Simulation summary

crystal & symmetry & theory & remark & energy of mixing from KTlAu2I4 and KInAu2I4 in the I222 structure [meV/atom] \\
\hline
K2TlInAu4I8 & P222 & PBEsol & doubtful: the cell and its end members may not have kept one structure & 0.085 \\